GGA-PBE run on Li₄V₂Ga (Pbam, orthorhombic) finished: lattice constant a = 9.877 Å, lattice constant b = 10.10 Å, lattice constant c = 2.577 Å
GGA-PBEsol run on LaHg₂ (P6/mmm, hexagonal) finished: density of states within about 0.2 eV of the Fermi level = 0.667 states/eV per atom, mean Fermi velocity = 5.649 10⁵ m/s